First-principles data

an extra Ti atom in amorphous Si2N2O (charge 0, mean over cells' lowest sites) was studied in r²SCAN (remark: not checked against measurements; a learned potential made the glass; the guest binds to a flaw of the glass in some cells; the glass settled further in some cells), where its solution energy referenced to bulk Ti equals -0.39 eV and its solution energy relative to a free Ti atom equals -5.04 eV.
La<sub>Hf</sub> in HfC (Fm-3m) (chemical-potential range limited by precipitation of the pure elements or by vacancies forming spontaneously, without other compounds as competing phases) was studied in PBEsol on r2SCAN geometries (remark: not checked against measurements), where its solution energy of La under Hf-rich conditions, relative to bulk La equals 4.29 eV and its solution energy of La under C-rich conditions, relative to bulk La equals 3.07 eV.
a coherent periodic TiO<sub>2</sub>/ZrO<sub>2</sub> multilayer in the anatase structure with (100)-oriented layers (3/1 period, free-standing, P21/m, a, b, c of the ideal anatase parent cell) was studied in PBEsol (remark: the same calculation in PBEsol on the r2SCAN+rVV10 structure missed its lab check), where its a-axis high-frequency permittivity ε<sub>∞</sub> equals 6.22, its ε<sub>∞</sub> along b equals 6.11 and its high-frequency dielectric constant along c equals 5.70.
Within ωB97M-V//PBE0-D3(BJ), the gas-phase reaction Hf(tBu)(OMe)3 → Hf(OMe)3 + tBu (remark: not checked against measurements) is found to have a ΔG<sub>r</sub> at 700 K and 1 bar of 128 kJ/mol.
a single Cu adatom at an A step (with a square microfacet) of Zr(0001) was studied in transition-state theory on PBEsol (remark: the same calculation in r2SCAN+rVV10 missed its lab check on barriers; only a scale, as the barrier is under 3 kT), where its adatom jump rate per path on the terrace at 100 °C equals 9.6e+10 s⁻¹, its adatom jump rate per path on the terrace at 250 °C equals 2.2e+11 s⁻¹ and its adatom jump rate per path on the terrace at 400 °C equals 3.6e+11 s⁻¹.
Within transition-state theory with Eckart tunneling on ωB97M-V//ωB97X-D3(BJ), the reaction of SiHCl<sub>2</sub>OCH<sub>3</sub> with CH<sub>3</sub>OH to form SiCl<sub>2</sub>(OCH<sub>3</sub>)<sub>2</sub> and H<sub>2</sub> in the gas phase (remark: this method missed its lab check on rates) is found to have a log10 of the fraction of collisions leading to reaction at 100 °C (high-pressure limit) of -21.2, a log10 of the fraction of collisions leading to reaction at 200 °C (high-pressure limit) of -18.1, a log10 of the fraction of collisions leading to reaction at 300 °C (high-pressure limit) of -15.9 and a log10 of the fraction of collisions leading to reaction at 400 °C (high-pressure limit) of -14.4.
Within r2SCAN+rVV10, the reaction NH3(g) → NH2* + H* (dissociative adsorption) at two neighbouring top atoms (bare C and bare C) on otherwise H-passivated C(111) diamond surface (cell cross-section 0.88 nm² parallel to the surface) (remark: its electronic state is in doubt) is found to have a TS distance between the N and C atoms that become bonded of 3.62 angstrom, a TS distance between the H and C atoms that become bonded of 1.26 angstrom, a d(N–H) at the TS (bond cleaved) of 1.39 angstrom and a lower bound on the TS imaginary frequency of 1076 1/cm.
Within PBEsol, polar Pca2₁ ZrO<sub>2</sub> with anion-site C at 3.12% and charge-compensating O vacancies at 3.12% of the O sites (Zr<sub>32</sub>C<sub>2</sub>O<sub>60</sub> simulation cell under stress-free conditions, homogeneous 180° switching with the roles of the ferroelectric and spacer layers reversed) (remark: not checked against measurements) is found to have an energy barrier to polarisation reversal, ΔE<sub>b</sub> of 46.3 meV per formula unit, an energy offset of the reversed-polarization state from the starting state, without dopant migration of 44.6 meV per formula unit and a switched charge density along c divided by two (P<sub>s</sub>) of 46.2 μC cm⁻².
an atomic F overlayer on CoAl(110) with mixed Al/Co termination (F at a coverage of 4.4 × 10¹⁸ atoms m⁻²) was studied in BEEF-vdW on rescaled rev-vdW-DF2 geometries (remark: the same calculation in rev-vdW-DF2 missed its lab check on pure metals), where its mean adsorption energy per F atom, F taken from gaseous HF minus ½ H<sub>2</sub>, negative if exothermic equals -1.06 eV.
Within LAK on r2SCAN geometries, an In atom (bonded to 5 O; 2.54 Å from the defect) at interstitial H (charge -1; as a hydroxyl; nearest metals Ga at 2.5 Å, In at 2.5 Å, In at 2.7 Å, In at 2.7 Å and In at 2.8 Å) in In-Ga-O in the amorphous phase (In:Ga at. ratio 1:1) (remark: such values missed their lab check, which had only other elements; a learned potential made the glass; it may ionize in a larger cell; metals trap two of the electrons, and in HSE06 such forms are almost never as stable as charge +1; includes a lasting rearrangement of the glass) is found to have a ¹¹⁵In nuclear quadrupole coupling constant (C_Q) of 197 MHz.
NH<sub>3</sub>-mediated W–O bond scission in the WO<sub>3</sub> model cluster WO<sub>2</sub>(OH)-OWO<sub>2</sub>OH in water (3 extra explicit H2O, [etchant] = 1 M, incoming ligand coordinates to the metal first) was studied in r2SCAN-D4/SMD//B3LYP-D4 (remark: this method missed its lab check; the metal has fewer neighbors than in many solids, so may react far more easily than its film; the metal may hold too few waters; ωB97M-V's barriers on metals are below measured ones; forms with a further bridge, which can be much lower, were left out), where its ΔG‡ at 25 °C (maximum rise in G from the reactants or any prior minimum) equals 62.4 kJ/mol and its common logarithm of the transition-state theory (TST) rate per bond per second in 1 molar etchant at 25 °C equals 1.9.
A Ga atom (bonded to 4 O; 3.63 Å from the defect) at an O vacancy holding one H (charge -1; as H on metal; the missing O was bonded to 2 In and 1 Ga; nearest metals In at 1.9 Å, In at 1.9 Å, Ga at 1.9 Å, In at 3.3 Å and Ga at 3.5 Å) in In-Ga-O in the amorphous phase (In:Ga at. ratio 1:2) was studied in r²SCAN (remark: such values missed their lab check; a learned potential made the glass; metals trap two of the electrons, and in HSE06 such forms are almost never as stable as charge +1; the sign means little, as η is near 1), where its quadrupole interaction constant C_Q of the ⁷¹Ga nucleus equals -8.1 MHz and its EFG asymmetry parameter η equals 0.91.
Zn on Hf's site in HfZrO4 (Pc) (polar orthorhombic phase, Hf and Zr in alternate (001) planes, charge -1, spin 1/2, about C1 symmetry, nucleus: Hf with 7 O at 2.02 to 2.26 Å, 2.26 Å from the atom with the most spin) was studied in r2SCAN on HSE06 geometries (remark: this charge is never the stable one; the isotropic part lacks core polarization), where its ¹⁷⁷Hf Fermi contact hyperfine interaction equals -15.0 MHz and its ¹⁷⁷Hf anisotropic hyperfine parameter b (A∥ = a + 2b) equals -0.49 MHz.
The Be<sub>Si</sub>–Mg<sub>Si</sub> complex in 4H-SiC (P6<sub>3</sub>mc) (both on k sites of Si, spin moment 0 μB in charge state -2 and 1 μB in charge state -3, metastable in charge state -3) was studied in HISS + one-dimensional multiphonon theory with HSE06 coupling (remark: the spin is unsure; a lower electronic state was found; the pair isn't bound at some charges; such values missed their lab check badly, and real capture can be far faster), where its σ<sub>n</sub> (direct multiphonon, 300 K, q = -2) equals 4.2e-21 cm².
Within r2SCAN ΔSCF on r2SCAN+rVV10 geometries, a surface F atom (bonded to Si, and to Ta of the adsorbate; 0.1 Å above the adsorbate-free surface's top heavy atom) beside intact adsorbed TaCl5 on F-covered Si(100)-p(2×1) with all dimers doubly occupied (one F per dimer Si) (θ = 0.85 nm⁻²) (remark: its lab check passed, but had no case like this) is found to have an E<sub>B</sub>(F 1s) (adsorbate-free surface E<sub>vac</sub> = 0, calibrated to one experimental line) of 692.68 eV.
Within transition-state theory on r2SCAN+rVV10 with PBEsol's prefactor, Re_1 on Pd(111) (remark: this method missed its lab check on barriers; functionals disagree on its spin; the slab's magnetism may be an artefact) is found to have a hopping rate per path in the easiest direction at 25 °C of 1.3e+11 s⁻¹.
An O atom (bonded to 1 In, 1 Ga and 1 Zn; 3.27 Å from the defect) at an O vacancy (charge 0; the missing O was bonded to 1 Ga and 2 Zn; nearest metals Zn at 1.6 Å, Ga at 1.6 Å, Zn at 2.1 Å, Zn at 3.3 Å and Ga at 3.3 Å) in amorphous 1:1:2 indium-gallium-zinc oxide was studied in r²SCAN (remark: not checked against measurements; a learned potential made the glass; includes a lasting rearrangement of the glass; with the core hole its sign may differ), where its O 1s XPS binding energy shift (initial-state approximation) referenced to the mean of all O sites in the defect-free film equals -0.10 eV and its initial-state O 1s core-level binding energy shift relative to the same atom in the defect-free structure equals -0.06 eV.
The reaction O-BH2* + NH3 → O-BH(NH2)* + H2 (co-reactant's ligand exchange; following O-H* + BH3 → O-BH2* + H2; the grafted B is bonded to one O of the surface) on α-cristobalite SiO2(101) with 4.9 single silanols per nm² (1.63 nm² cell) was studied in HSE06-D3(BJ)//r2SCAN+rVV10 (remark: not checked against measurements), where its reactant E<sub>ad</sub> (negative for exothermic adsorption) equals -1.39 eV, its ΔE from infinitely separated reactants to infinitely separated products equals -1.30 eV, its reaction energy ΔE from non-interacting reactants to adsorbed products, desorption not included equals -1.35 eV and its energy required to desorb the gaseous product equals 0.05 eV.
interstitial H near the interfaces of the ZrO<sub>2</sub>/SiO<sub>2</sub>/Si(001) structure (2.7 Å into the amorphous SiO2 from interface 3, the second interface of SiO2 with ZrO2, bonded to 1 O at charge +1, bonded to 1 Si at charge -1, Fermi level at the VBM of Si, against H2 molecules) was studied in r²SCAN (remark: one site in one model; not checked against measurements), where its E^f (q = +1) equals 0.21 eV.
Within transition-state theory with Eckart tunneling on CCSD(T)//ωB97X-D3(BJ), the gas-phase ligand exchange ScCl3 + SiF4 → ScCl2F + SiClF3 (remark: not checked against measurements; part of the path wasn't followed, so the barrier may be higher; its basis overbinds saddles with such heavy atoms, so the barrier is probably too low) is found to have a log10 of the high-pressure-limit rate constant (cm³ molecule⁻¹ s⁻¹) at 100 °C of -16.2, a log10 of the high-pressure-limit rate constant (cm³ molecule⁻¹ s⁻¹) at 200 °C of -15.7, a log10 of the high-pressure-limit rate constant (cm³ molecule⁻¹ s⁻¹) at 300 °C of -15.4 and a log10 of the high-pressure-limit rate constant (cm³ molecule⁻¹ s⁻¹) at 400 °C of -15.2.
Within PBEsol, Rh (Fm-3m) (shear plane (110), shear direction [1-10], remaining stresses zero) is found to have a Cauchy shear stress τ under 1.4% shear deformation of 1.87 GPa, a Cauchy shear stress τ under 3.5% shear deformation of 4.64 GPa, a Cauchy shear stress τ under 7% shear deformation of 9.03 GPa, a Cauchy shear stress τ under 10.5% shear deformation of 13.0 GPa and a Cauchy shear stress τ under 14% shear deformation of 16.4 GPa.
Within ωB97M-V/SMD//B3LYP-D4 with no outer waters, the neutral complex [Pb(C<sub>2</sub>H<sub>4</sub>NO<sub>2</sub>)(OH)(H<sub>2</sub>O)] in water (distorted seesaw, singlet, ligand bound by 1 amine N and 1 carboxyl O; ligand, in any protonation state: glycinate) is found to have an IAO partial charge of Pb of 1.20 e, a total IAO charge on the glycinate ligand of -0.61 e, an aqua ligand charge (IAO) of 0.08 e, an IAO charge on the hydroxide ligand of -0.67 e and a most positive IAO partial charge among the hydrogen atoms of 0.420 e.
Within HSE06, Er on Ta's site in Aurivillius-phase SrBi2Ta2O9 (Cmc21) (remark: the host's gap is unsure; 4f levels left out) is found to have a charge-state transition level (0/-2) referenced to the VBM of 1.14 eV and a charge-state transition level (0/-2) under the CBM of 2.62 eV.
Within HSE06 ΔSCF on r2SCAN geometries, the nearest metal to an H on metal at interstitial H (charge -1) in In-Zn-O in the amorphous phase (In:Zn at. ratio 1:3) (remark: not checked against measurements; a learned potential made the glass; without the cell's charged background, about 0.2 eV higher per unit of positive charge; some sites may ionize in a larger cell; some sites aren't minima in HSE06; some sites include a lasting rearrangement of the glass; most sites probably have a lower form) is found to have an average Zn 2p binding energy shift for 26 sites occupied by Zn, with respect to the Zn average in the defect-free film of 0.06 eV, a Zn 2p CLS (min. of 26 Zn sites, site BE minus average Zn BE in the defect-free film) of -0.79 eV, a highest zinc 2p binding-energy shift among the 26 sites occupied by zinc, with that element's mean in the defect-free film taken as zero of 0.39 eV, a chemical shift of the Zn 2p binding energy with respect to its average in the defect-free film, averaged over the 20 Zn atoms bound to 3 O and 1 H of 0.15 eV and a chemical shift of the Zn 2p binding energy with respect to its average in the defect-free film, averaged over the 5 Zn atoms bound to 4 O and 1 H of -0.22 eV.